{"formula": "hydroxylated monoclinic ZrO2(-111) facet bearing 4.5 bridging OH groups per square nanometer", "case": "inhibitor layer of acetic acid (bound by AcOH + OH* → C2H3O2* + H2O), 1.33 nm² supercell", "xc": "ωB97M-V//r²SCAN+rVV10", "remark": "r2SCAN+rVV10 missed its lab check on layers' densities and losses", "ΔE per molecule added, θ = 0 → 0.8 nm⁻² [eV]": -1.16, "ΔE per molecule added, θ = 0.8 → 1.5 nm⁻² [eV]": -1.19, "ΔE per molecule added, θ = 1.5 → 2.3 nm⁻² [eV]": -1.22, "ΔE per molecule added, θ = 2.3 → 3 nm⁻² [eV]": -0.59, "ΔE per molecule added, θ = 3 → 3.8 nm⁻² [eV]": -0.79, "ΔE per molecule added, θ = 3.8 → 4.5 nm⁻² [eV]": -0.36}
{"formula": "Ta", "sg": "Im-3m", "case": "under uniaxial tension along [100], all other stress components relaxed", "xc": "PBEsol", "true stress σ at a tensile strain of 15% [GPa]": 14.8, "true stress σ at a tensile strain of 16.7% [GPa]": 15.1, "true stress σ at a tensile strain of 17.5% [GPa]": 15.1, "true stress σ at a tensile strain of 18.8% [GPa]": 14.6, "true stress σ at a tensile strain of 20% [GPa]": 13.6}
{"formula": "perovskite cell of 8 SrTiO3 units with 4 of its strontium atoms replaced by calcium", "case": "one quasi-random cell, (001) film at -2% biaxial strain, space group P42mc, pseudocubic axes a ≤ b", "xc": "LDA", "remark": "the same calculation in r2SCAN+rVV10 missed its lab check; the perovskite cell's tilts and polarity may come from its cation order; for one orientation of the dopants; the cell is polar, so this may be a frozen ferroelectric's response; r2SCAN+rVV10 missed a lab check of how strain shifts anatase's soft mode; omits the quantum motion that keeps real SrTiO3 non-polar", "ω_soft (E ∥ a) [1/cm]": 80, "frequency of the b-polarised soft phonon [1/cm]": 80, "frequency of the soft mode polarized along c [1/cm]": 57, "proportion of the ionic dielectric response along a arising from the soft phonon": 0.27, "relative contribution of the soft mode to the lattice dielectric constant along b": 0.27, "soft-mode fraction of the ionic dielectric constant along c": 0.46}
{"formula": "Ni(CH3N(CH2)CH2CH2N(CH3)CH3)Cl2 adsorbed on Ni/Si-terminated NiSi(111)", "xc": "rev-vdW-DF2", "remark": "some starts fell apart, so it may be short-lived", "C–C bond distance in the adsorbate [Å]": 1.53, "Ni–N bond length in the adsorbate [Å]": 2.14, "r_max(Ni–Cl), adsorbate-internal bonds [Å]": 2.53}
{"formula": "GaInZnO4", "sg": "R3m", "case": "interstitial Mn (Mn_i), at the chemical-potential limit giving the lowest formation energy, Δμ(Mn) = -0.93 eV (elemental reference)", "xc": "r²SCAN with HSE06 band edges", "remark": "a lower state may be missing; not checked against measurements", "energy of formation for net charge +2 with the electron chemical potential at the VBM [eV]": -3.02}
{"formula": "TS of the oxidative addition Ru(C6H6)(g) + CH3OH(g) → RuH(C6H6)(CH3O)(g)", "case": "on the S = 1 surface", "xc": "ωB97X-D3(BJ)", "magnitude of the imaginary wavenumber [1/cm]": 1276, "Σq_Hirshfeld (atoms of reactant 1) [e]": 0.16, "summed atomic spin populations Σρ_spin of the reactant 1 fragment": 1.65}
{"formula": "amorphous In-Ga-Zn oxide (In:Ga:Zn = 4:1:1)", "case": "In atom (bonded to 5 O at 2.04 to 2.29 Å), defect-free, quenched sample 4", "xc": "r²SCAN with semicore states", "remark": "such values missed their lab check, which had only other elements; a learned potential made the glass; the sign means little, as η is near 1", "indium-115 quadrupolar coupling C_Q [MHz]": 166}
{"formula": "a-SiO2 (4.1 OH/nm²)", "case": "reaction [CH3O3S]* + Hf(NMe2)4 → NMe2* + [CH3O3S]Hf(NMe2)3 (Hf(NMe2)4 = tetrakis(dimethylamido)hafnium) at a full inhibitor layer of methanesulfonic acid (bound by MeSO3H + OH* → CH3SO3* + H2O; 3.4 per nm²), 1.45 nm² supercell", "xc": "HSE06-D3(BJ)//r²SCAN+rVV10", "remark": "not checked against measurements; one patch of a glass that a learned potential made; the slab has a lower form", "reaction energy to the adsorbed products, relative to the separated reactants [eV]": -1.55}
{"formula": "one molybdenum atom incorporated on the silicon sublattice in the outermost plane of the silicon-terminated (011) face of IrSi", "case": "shortest axis b, longest axis c", "xc": "rev-vdW-DF2", "h_Mo above the clean-surface top atomic plane [Å]": 0.42, "Mo displacement from the ideal lattice site [Å]": 0.44, "nearest Mo–Ir separation [Å]": 2.48, "nearest Mo–Si separation [Å]": 2.76, "net Bader charge of Mo [e]": 0.79, "largest atomic displacement in the host lattice [Å]": 0.13}
{"formula": "one Rh atom on free-standing monolayer 1H-MoS2 with one Mo vacancy", "xc": "r²SCAN+rVV10", "remark": "not checked against measurements; a trap on the path costs more to leave; assumes that the spin changes freely; leaving the opening costs more", "through-plane migration barrier across the sheet from the landing site [eV]": 0.12}
{"formula": "amorphous In-Ga-O with In:Ga = 2:1", "case": "Ga atom (bonded to 6 O; 3.63 Å from the defect) at an O vacancy holding one H (charge +1; as H on metal; the missing O was bonded to 2 In and 1 Ga; nearest metals In at 2.0 Å, In at 2.1 Å, Ga at 2.8 Å, In at 3.1 Å and Ga at 3.2 Å)", "xc": "r2SCAN", "remark": "not checked against measurements; a learned potential made the glass; includes a lasting rearrangement of the glass; without the cell's charged background, about 0.2 eV higher per unit of positive charge; with the core hole its sign may differ", "initial-state Ga 1s core-level binding energy shift relative to the Ga average in the defect-free film [eV]": -0.31, "initial-state chemical shift of the Ga 1s XPS binding energy from the same atom's defect-free value [eV]": 0.00}
{"formula": "AlCo", "sg": "Pm-3m", "case": "suspended (110)-oriented film, 1.2 nm in thickness,, 6-atomic-layer slab, ordered H adsorption on the top side at a coverage of 8.9 × 10¹⁴ atoms/cm², conduction along [1-10] at 300 K", "xc": "RPBE on rescaled PBEsol geometries", "remark": "not checked against measurements", "ballistic conductance per unit width at E − E_F = -0.2 eV [G₀/nm]": 7.17, "ballistic conductance per unit width at E − E_F = -0.1 eV [G₀/nm]": 7.14, "ballistic conductance per unit width at E − E_F = +0.1 eV [G₀/nm]": 5.99, "ballistic conductance per unit width at E − E_F = +0.2 eV [G₀/nm]": 6.17}
{"formula": "gas-phase dissociative electron attachment e⁻ + SiEt(NMe2) → Si(NMe2) + C2H5⁻", "xc": "PBE0-D3(BJ)//ωB97X-D3(BJ)", "remark": "not checked against measurements", "0 K thermochemical threshold energy [eV]": 3.14}
{"formula": "SrPd5", "sg": "P6/mmm", "xc": "TASK", "remark": "not checked against measurements", "spin-summed Fermi surface area [Å⁻²]": 29.0, "mean Fermi velocity v_F [×10⁵ m/s]": 4.82, "density of states at the Fermi level [states/(eV atom)]": 0.830}
{"formula": "amorphous In-Zn oxide (In:Zn = 2:1)", "case": "In atom (bonded to 6 O; 3.43 Å from the defect) at an O vacancy holding one H (charge +1; as H on metal; the missing O was bonded to 3 In and 1 Zn; nearest metals Zn at 1.8 Å, In at 2.1 Å, In at 2.3 Å, In at 2.6 Å and In at 3.4 Å)", "xc": "r2SCAN", "remark": "such values missed their lab check, which had only other elements; a learned potential made the glass", "indium-115 quadrupolar coupling C_Q [MHz]": -100, "electric-field-gradient (EFG) asymmetry η": 0.85}
{"formula": "Si(100)-(2×1), with one H on each dimer atom", "case": "etch step (*Si)2(*SiH)SiCl + Cl2(g) → (*Si)2SiCl2 + *SiHCl (Cl2 breaking the Si-Si dimer bond), 1.18 nm² cell", "xc": "r²SCAN+rVV10", "length of the new Si-Cl bond in the product (shorter of two) [Å]": 2.07, "length of the new Si-Cl bond in the product (longer of two) [Å]": 2.07}
{"formula": "isolated neutral S–S atom pair", "case": "ΔE = E_pair − ΣE_atom, lowest electronic state identified", "xc": "scalar-relativistic ωB97M-V", "remark": "not checked against measurements", "V(r = 1.6 Å) [eV]": -2.373, "V(r = 1.8 Å) [eV]": -4.427}
{"formula": "BAs", "sg": "F-43m", "case": "Sb solute atom at an As lattice site, coherent TB on (111),, rotation twin, charge state 0, relative to the same site in the bulk", "xc": "r²SCAN (VASP)", "remark": "not checked against measurements", "site energy at 1.1 Å from the fault center toward the cation face (hexagonal stacking) [eV]": -0.065, "site energy E_site in cubic (ABC) stacking at a distance of 1.7 Å from the central plane of the fault in the anion-face direction [eV]": -0.026, "site energy at 3.8 Å from the fault center toward the cation face (cubic stacking) [eV]": -0.003, "site energy E_site in cubic (ABC) stacking at a distance of 4.5 Å from the central plane of the fault in the anion-face direction [eV]": 0.000, "site energy at 6.6 Å from the fault center toward the cation face (cubic stacking) [eV]": -0.001}
{"formula": "the gas-phase dissociative electron attachment e⁻ + CoCl(CO) → CoCl⁻ + CO", "xc": "ωB97M-V//ωB97X-D3(BJ)", "remark": "not checked against measurements", "0 K thermochemical threshold energy [eV]": 0.21}
{"formula": "amorphous In-Ga-Zn-O (In:Ga:Zn = 3:1:2)", "case": "Ga atom (bonded to 5 O at 1.88 to 2.09 Å), pristine, quenched model 1", "xc": "r²SCAN with semicore states", "remark": "such values missed their lab check; a learned potential made the glass", "gallium-71 quadrupolar coupling C_Q [MHz]": -20.0}
{"formula": "clean Si(001)-2×1 with a single Sn atom immediately beneath the site", "case": "reaction Si2H6(g) → Si2H5* + H* (dissociative adsorption) at the two atoms of one dimer (bare Si and bare Si), 2.36 nm² surface cell", "xc": "transition-state theory on HSE06-D3(BJ)//r²SCAN+rVV10", "remark": "r2SCAN+rVV10 missed its lab check on barriers", "log k (base 10, s⁻¹) referenced to the adsorbed state, T = 1000 °C": 11.2}
{"formula": "isolated Re adatom on free-standing graphene containing a Stone-Wales defect", "xc": "r²SCAN+rVV10", "remark": "this method missed its lab check; a second code binds it more weakly", "binding energy at the most stable site, relative to the free atom (positive = bound) [eV]": 2.88, "transition-state energy for penetration relative to the free atom [eV]": 0.46}
{"formula": "an adlayer of NH3 on Si-terminated ZrSi2(021) (axes c < a < b)", "case": "0.92 nm² cell", "xc": "rev-vdW-DF2", "remark": "not checked against measurements", "average E_ads at 1.1 adsorbates/nm², negative for exothermic adsorption [eV]": -0.96, "average E_ads at 2.2 adsorbates/nm², negative for exothermic adsorption [eV]": -0.87, "average E_ads at 3.3 adsorbates/nm², negative for exothermic adsorption [eV]": -0.77, "average E_ads at 4.4 adsorbates/nm², negative for exothermic adsorption [eV]": -0.70, "average E_ads at 5.5 adsorbates/nm², negative for exothermic adsorption [eV]": -0.61, "average E_ads at 6.6 adsorbates/nm², negative for exothermic adsorption [eV]": -0.53}
{"formula": "reaction SiH3N(CH3)2(g) + SiH4(g) → CH3N(CH3)SiH2SiH3(g) + H2(g)", "xc": "PBE0-D3(BJ)//ωB97X-D3(BJ)", "remark": "not checked against measurements", "Δ‡H at 298 K (singlet PES, referenced to separated reactants) [kJ mol⁻¹]": 197.6}
{"formula": "clean Ru(0001)", "case": "reaction Si(nPr)(OMe)3 → Si(nPr)(OMe)2* + OMe* (Si(nPr)(OMe)3 = trimethoxy(propyl)silane), in-plane cell area 1.01 nm², pressure of the gas 10 Pa", "xc": "transition-state theory on r²SCAN+rVV10", "remark": "this method missed its lab check on sticking probabilities", "log10 of the pre-exponential factor for the reaction from the adsorbed state in s⁻¹ at 250 °C": 11.0, "log10(k/s⁻¹) from the adsorbed state at 250 °C": 10.4}
{"formula": "antipolar orthorhombic Pbca Hf0.5Zr0.5O2 with a magnesium cation fraction of 3.12% and a compensating oxygen-vacancy concentration of 1.56% of O sites", "case": "epitaxially strained to the (001) plane of the polar phase at -2% biaxial strain, in its own lowest-energy orientation, single Zr16Hf15MgO63 SQS", "xc": "HSE06 on r²SCAN+rVV10 geometries", "remark": "not checked against measurements", "ΔE vs. polar Pca21 film [meV per formula unit]": -42.4}
{"formula": "4-layer MoS2 slab with the stacking sequence AbA-BaB-AbA-BaB", "case": "sites labeled bottom to top, uppercase for anions and lowercase for cations", "xc": "HSE06 on r²SCAN+rVV10 geometries", "remark": "not checked against measurements", "V_2 − V_1 (mean electrostatic potential at each layer's atoms, layers numbered from the bottom) [mV]": 6.4, "V_3 − V_2 (mean electrostatic potential at each layer's atoms, layers numbered from the bottom) [mV]": 0.0, "V_4 − V_3 (mean electrostatic potential at each layer's atoms, layers numbered from the bottom) [mV]": -6.4}
{"formula": "InAs", "sg": "F-43m", "case": "intrinsic stacking fault on (111), under 3% compressive strain along the plane's normal, counting the work against that constant stress", "xc": "HSE06 on r²SCAN geometries", "remark": "not checked against measurements; the cell has little or no gap", "fault energy per unit area [mJ/m²]": 34.0}
{"formula": "saddle point for the gas-phase MoO2I2 + SiH4 → MoO2(SiH3)I + HI silylation reaction", "case": "on the singlet surface", "xc": "ωB97X-D3(BJ)", "magnitude of the imaginary wavenumber [1/cm]": 204, "additional inter-reactant Mo–H bond distance [Å]": 2.14, "MBO of the extra Mo–H bond between the two reactants": 0.16, "Σq_Hirshfeld (atoms of reactant 1) [e]": -0.05}
{"formula": "B2 AlRh", "xc": "PBEsol + Boltzmann transport", "remark": "the same calculation in r2SCAN missed its lab check", "electron-phonon resistivity ρ_e-ph at T = 295 K [micro-ohm cm]": 4.23, "electron-phonon resistivity ρ_e-ph at T = 373 K [micro-ohm cm]": 5.57, "electron-phonon resistivity ρ_e-ph at T = 673 K [micro-ohm cm]": 10.5}
{"formula": "amorphous Ga-Zn-O with Ga:Zn = 1:1", "case": "O atom (bonded to 2 Ga and 2 Zn at 1.84 to 2.18 Å), pristine, quenched model 2", "xc": "LAK on r²SCAN geometries", "remark": "such values missed their lab check; a learned potential made the glass", "¹⁷O NMR quadrupolar coupling parameter C_Q [MHz]": 3.23}
{"formula": "an isolated pair of neutral N and Br atoms", "case": "lowest electronic state found, relative to the separate atoms", "xc": "scalar-relativistic CCSD(T)", "remark": "not checked against measurements", "V(r = 1.1 Å) [eV]": 21.02, "V(r = 1.2 Å) [eV]": 10.67, "V(r = 1.3 Å) [eV]": 4.641, "V(r = 1.4 Å) [eV]": 1.204, "V(r = 1.5 Å) [eV]": -0.680, "V(r = 1.6 Å) [eV]": -1.636}